Simulation summary

When Au migration by the interstitial mechanism in TaN in P-62m is calculated with PBEsol on r2SCAN geometries (remark: not checked against measurements; may not be converged with the cell's size), the highest saddle-point energy along the Au diffusion path relative to bulk Au is 12.54 eV.
When Re interstitial migration in TiB2 (titanium boride) in P6/mmm, no. 191 is calculated with RPBE on r2SCAN geometries (remark: not checked against measurements; may not be converged with the cell's size), the highest saddle-point energy along the Re diffusion path relative to bulk Re is 13.17 eV.
When Ge interstitial migration in ZrB2 (zirconium boride) in P6/mmm, no. 191 is calculated with optB86b-vdW on r2SCAN geometries (remark: not checked against measurements; may not be converged with the cell's size), the highest saddle-point energy along the Ge diffusion path relative to bulk Ge is 13.13 eV.